Calculated properties

compound; space group; case; functional; remark; result
electron-induced dipolar dissociation of gaseous InH(OH)2 into H⁻ and In(OH)2⁺; -; -; CCSD(T)//ωB97X-D3(BJ); not checked against measurements; thermochemical threshold energy at 0 K 9.92 eV
the reaction Mo(N(CH3)2)4(g) + 4 (CH3)2NNH2(g) → Mo(s) + 4 CH3NCH2(g) + 8 HCN(g) + 14 H2(g); -; -; r²SCAN+rVV10//rev-vdW-DF2; this method missed its lab check, putting depositions too far uphill; "electronic reaction energy 17.40 eV; reaction free energy with each gas at 1 bar (200 °C) -0.36 eV; reaction free energy with each gas at 1 bar (300 °C) -3.29 eV; reaction free energy with each gas at 1 bar (400 °C) -6.25 eV"
porous low-k organosilicate glass (SiCOH) with two methyl groups per three Si atoms (simulated as Si27C18O45H54); -; one NH3 molecule; transition-state theory on r²SCAN+rVV10; "not checked against measurements; the glass is a bond-switching model; uncertain by an order of magnitude or more; a real film may be far more permeable; in some cells what the saddle joins is unconfirmed, or one of the path's saddles is unconfirmed, so the barrier may be too low, or a lower path may be missing, or the top is approximate, as no saddle converged"; "log10 of the permeability in mol/(m s Pa) (dilute gas, 25 °C, median over 5 cells) -11.0; log10 of the permeability in mol/(m s Pa) (dilute gas, 200 °C, median over 5 cells) -12.1; log10 of the permeability in mol/(m s Pa) (dilute gas, 400 °C, median over 5 cells) -12.5"
rocksalt LuS; Fm-3m, No. 225; -; HSE06 hybrid DFT; not checked against measurements; "ballistic conductance per area (across the (001) plane) 0.740 ×10¹⁵ S/m²; ballistic conductance per area (across the (110) plane) 0.811 ×10¹⁵ S/m²; ballistic conductance per area (across the (111) plane) 0.836 ×10¹⁵ S/m²; ballistic conductance per area (mean over all planes) 0.799 ×10¹⁵ S/m²"
β-Si3N4(0001) surface terminated with 6.0 NH2 and 6.0 NH per nm²; -; band of the symmetric C-H stretch of CH3 bonded to Si (one mode per cell) at the reacting site after the step N-H* + SiMe2(NMe2)2 → N-SiMe(NMe2)2* + CH4, 1.5 nm² surface cell; rev-vdW-DF2; "such values missed their lab check in r2SCAN+rVV10; the product may have lower forms"; harmonic wavenumber 2925 cm-1
B-Ta2O5; -; B interstitial; HSE06 hybrid DFT; "a lower state may be missing; this method missed its lab check on levels"; emission width at 300 K (hole capture at charge +2) 0.68 eV
electron-induced dipolar dissociation of gaseous SiH2BrI into Br⁻ and SiH2I⁺; -; -; r²SCAN-D4//ωB97X-D3(BJ); not checked against measurements; thermochemical threshold energy at 0 K 8.24 eV
gaseous Co(OH); -; name: hydroxocobalt; binary-encounter-Bethe (BEB) theory on Hartree-Fock orbitals with an ωB97M-V threshold; "not checked against measurements; its ionization threshold is unsure; Hartree-Fock's electronic state may differ from DFT's; spin-contaminated"; "total electron-impact ionization cross section at 70 eV 5.10 Å²; total electron-impact ionization cross section at 100 eV 5.12 Å²; total electron-impact ionization cross section at 200 eV 4.45 Å²; total electron-impact ionization cross section at 500 eV 2.92 Å²; total electron-impact ionization cross section at 1000 eV 1.88 Å²"
gas-phase dissociation IrCp(cod)⁺ → IrCp + cod⁺; -; cod: 1,5-cyclooctadiene; ωB97M-V//ωB97X-D3(BJ); not checked against measurements; dissociation energy at 0 K 6.99 eV
pristine C54-TiSi2(001); -; "reaction Ru(tmm)(CO)3 → Ru(tmm)(CO)2* + CO* (Ru(tmm)(CO)3 = tricarbonyl(trimethylenemethane)ruthenium) at a full inhibitor layer of acetylacetone (enol) (bound by Hacac → C5H7O2* + H*; 2.6 per nm²), less one molecule per cell,, surface cell area 1.57 nm²"; r²SCAN+rVV10; "not checked against measurements; other bonds change too; the inhibitors move aside, over an unknown barrier; the slab has a lower form"; reaction energy (from the separated reactants to the adsorbed products) -2.26 eV
C; Fd-3m; F on C's site, charge +2, spin 1/2, about C3v symmetry, nucleus: C with 4 C at 1.53 to 1.57 Å, 2.31 Å from the atom with the most spin, mean of 6 alike; DD-PBE0 on HSE06 geometries; -; "isotropic ¹³C hyperfine coupling a 11.8 MHz; axial ¹³C hyperfine coupling b (A∥ = a + 2b) 1.40 MHz; net spin on the atom (in its Voronoi cell) 0.011 electrons"
elementary step Ti(NH3)Br2* → Ti(NH2)Br2* + H* at the N/Ti-terminated (100) surface of TiN; -; -; rev-vdW-DF2; this method missed its lab check; activation barrier from the adsorbed reactant 0.59 eV
reaction Ir(Me-amd)(CO)2(g) + 1/2 H2O2(g) → Ir(s) + CH3NC(CH3)NCH2(g) + 2 CO(g) + H2O(g); -; Me-amd: N,N'-dimethylacetamidinate; rev-vdW-DF2; this method missed its lab check, putting depositions too far uphill; "electronic reaction energy 0.83 eV; reaction free energy with each gas at 1 bar (200 °C) -1.05 eV; reaction free energy with each gas at 1 bar (300 °C) -1.40 eV; reaction free energy with each gas at 1 bar (400 °C) -1.74 eV"
HfZrO4; Pc; Fe on Hf's site, polar orthorhombic phase, Hf and Zr in alternate (001) planes, charge -1, spin 5/2, about C1 symmetry, nucleus: Zr with 7 O at 2.02 to 2.29 Å, 3.59 Å from the atom with the most spin; HSE06 hybrid DFT; "not checked against measurements; the sign means little, as η is near 1"; "quadrupole coupling eQVzz/h of ⁹¹Zr 21.5 MHz; field-gradient asymmetry η 0.96"
Sc-substituted wurtzite AlN (33.3% cation-site substitution); -; (0001) film, +2% epitaxial strain, one Al32Sc16N48 SQS supercell, single-domain state; DFT-LDA; not checked against measurements; "piezoelectric constant e33 3.81 C/m²; piezoelectric constant e31 -0.86 C/m²; piezoelectric constant e15 -0.14 C/m²; piezoelectric constant e31,f of a clamped film -4.77 C/m²"
reaction AsH(NH2)(g) + e⁻ → AsH(g) + NH2⁺(g) + 2e⁻; -; -; ωB97M-V//ωB97X-D3(BJ); not checked against measurements; thermochemical threshold energy at 0 K 13.87 eV
amorphous multicomponent oxide with In, Ga and Zn cations in a mole ratio of 3:1:2; -; "9 non-hydroxyl O atoms (those within 4 Å of the defect) at interstitial H (charge +1; as a hydroxyl; nearest metals Zn at 2.4 Å, In at 2.7 Å, In at 2.7 Å, In at 2.7 Å and Ga at 3.4 Å)"; r2SCAN meta-GGA; "not checked against measurements; a learned potential made the glass; without the cell's charged background, about 0.2 eV higher per unit of positive charge"; mean initial-state O 1s binding-energy shift (relative to the same atoms without the defect) 0.13 eV
silicon dangling bond with one germanium and two silicon neighbors close to the interface of nitrided SiO2 on Si0.75Ge0.25(110) coherently strained to silicon; -; depth in Si0.75Ge0.25 = 0.7 Å, relative to interface 1; HISS; "one site in one model; one charge is only metastable; the same calculation in HSE06 failed its lab check on Si and SiC"; transition level above valence band of Si0.75Ge0.25 (+1/0) -0.05 eV
titanium on the Al sublattice at the Σ5 (210)[001] symmetric tilt grain boundary in L1₂-ordered Al3Sc; -; with 0.89 solute atoms per square nanometre; LDA + Landauer transport; "the same calculation in r2SCAN missed its lab check on pure metals' clean boundaries; what a magnetic solute adds depends strongly on the functional; the functionals differ on the solute's moment; may not be converged; its magnetic state is unsure"; "specific resistance added to the clean boundary's 0.48 fΩ m²; specific resistance 1.97 fΩ m²; mean electron reflection probability 53.2 %; Landauer conductance per area 0.2702 ×10¹⁵ S/m²"
P-doped Janus 2H-MoSSe monolayer, P on the Se sublattice, free-standing; -; -; r²SCAN+rVV10; such values missed their lab check; "transition level above valence band (+1/0) -0.28 eV; transition level below conduction band (+1/0) 1.95 eV; transition level relative to the vacuum level (+1/0) -6.16 eV; transition level above valence band (0/-1) 0.53 eV; transition level below conduction band (0/-1) 1.14 eV; transition level relative to the vacuum level (0/-1) -5.35 eV"
gas-phase reaction AlMe2Cl(NHMe2) → AlMe2Cl + HNMe2; -; -; ωB97M-V//PBE0-D3(BJ); this method missed its lab check; "bond dissociation enthalpy at 298 K 134.4 kJ/mol; Gibbs energy of reaction at 298 K and 1 bar 83 kJ/mol; Gibbs energy of reaction at 500 K and 1 bar 48 kJ/mol; Gibbs energy of reaction at 700 K and 1 bar 14 kJ/mol"
Sm-type Li; -; relaxed using the r2SCAN functional; LAK; -; "ballistic conductance per area (across the (0001) plane) 0.784 ×10¹⁵ S/m²; ballistic conductance per area (across the (10-10) plane) 0.752 ×10¹⁵ S/m²; ballistic conductance per area (across the (11-20) plane) 0.777 ×10¹⁵ S/m²; ballistic conductance per area (across the (10-11) plane) 0.752 ×10¹⁵ S/m²"
O_i in a-In-Ga-O (In:Ga = 1:2); -; averaged across sites; HSE06 hybrid DFT; "a learned potential made the glass; not checked against measurements, and a related check on crystals missed; the RPA puts such levels lower in energy"; transition level below conduction band (0/-2) 1.25 eV
amorphous SiO2 with 4.1 OH per nm²; -; "reaction O-H* + Ru(tmm)(CO)3 → O-Ru(CO)3(tmm·H)* (Ru(tmm)(CO)3 = tricarbonyl(trimethylenemethane)ruthenium) at a full inhibitor layer of trimethoxy(phenyl)silane (bound by SiPh(OMe)3 + H* → SiC8H11O2* + CH4O; 2.1 per nm²), less one molecule per cell,, 1.45 nm² cell, gas at 10 Pa"; transition-state theory on optB88-vdW//r²SCAN+rVV10; "not checked against measurements; from a constrained structure, not a true saddle; one patch of a glass that a learned potential made; the reference layer relaxed to a lower form; the slab has a lower form; with estimated vibrations"; "Arrhenius activation energy of the reaction from the adsorbed state (250 °C) 1.48 eV; log10 of the rate constant of the reaction from the adsorbed state in s⁻¹ (250 °C) -2.3; log10 of the reverse rate constant in s⁻¹ (250 °C) -0.2; log10 of the forward rate per site in s⁻¹, ignoring the reverse reaction (250 °C) -7.3"
gaseous CoCp(NH3); -; name: ammine(cyclopentadienyl)cobalt; ωB97X-D3(BJ); -; "Hirshfeld charge on the Co atom 0.04 e; Hirshfeld charge on the cyclopentadienyl ligand -0.31 e; Hirshfeld charge on the ammine ligand 0.28 e; Hirshfeld spin population on the Co atom 1.85; Hirshfeld spin population on the cyclopentadienyl ligand 0.10; Hirshfeld spin population on the ammine ligand 0.04"
Ru(0001) with 6.0 Cl/nm² on the terrace; -; etch step *RuOCl + *Cl → RuOCl2(g) (the Ru is an adatom, and takes Cl from the terrace), 1.01 nm² supercell; r²SCAN+rVV10; the saddle may be that of another motion; zero-point correction to the activation barrier 0.00 eV
electron-attachment-induced H2O loss from gas-phase SiCl2(OH2) giving SiCl2⁻; -; -; B2GP-PLYP-D3(BJ)//ωB97X-D3(BJ); not checked against measurements; thermochemical threshold energy at 0 K -0.74 eV
gas-phase reaction YCl3(py) → YCl3 + pyridine; -; py: pyridine; CCSD(T)//PBE0-D3(BJ); not checked against measurements; bond dissociation enthalpy at 298 K 162.4 kJ/mol
C2H2 on Si(100)(2×1) with a single OH and a single H on each dimer, the OH groups aligned on one side of the row; -; associative (non-dissociative) adsorption at 0.85 nm⁻²; RPBE-D3//r²SCAN+rVV10; "not checked against measurements; at best metastable, as a reacted form is lower in r2SCAN+rVV10"; adsorption energy (negative if bound) -0.33 eV
a-InGaZnO4 (low density, 5.24 g/cc); -; "In atom (bonded to 5 O; to 6 O without the defect; 2.49 Å from the defect) at an O vacancy holding one H (charge +1; as H on metal; the missing O was bonded to 2 In, 1 Ga and 1 Zn; nearest metals Ga at 1.8 Å, Zn at 2.0 Å, In at 2.5 Å, In at 3.1 Å and In at 3.7 Å)"; LAK on r²SCAN geometries; "such values missed their lab check, which had only other elements; a learned potential made the glass"; quadrupole coupling C_Q of ¹¹⁵In -275 MHz
Si–O bond cleavage in Si(OSiH3)F2-OSiH3 (a cluster model of SiO2) by H3PO4 together with H3O⁺ in aqueous solution; -; associative mechanism, 3 additional explicit waters, preformed etchant complex at 1 mol/L; PBE0-D3(BJ)/SMD//B3LYP-D4; "this method missed its lab check; the change with temperature is unreliable"; "log10 of the Eyring rate per bond in s⁻¹ (80 °C, 1 mol/L of preassociated etchant) 1.8; log10 of the Eyring rate per bond in s⁻¹ (160 °C, 1 mol/L of preassociated etchant) 2.0"
free-standing (110) slab of polar orthorhombic (Pca21) ZrO2 with 8 cation layers; -; polar axis along c, 2 H2O adsorbed on each surface per 37 Å² cell; r²SCAN on r²SCAN+rVV10 geometries; "not checked against measurements; sensitive to the arrangement of H"; magnitude of the difference between its faces' vacuum levels 0.01 eV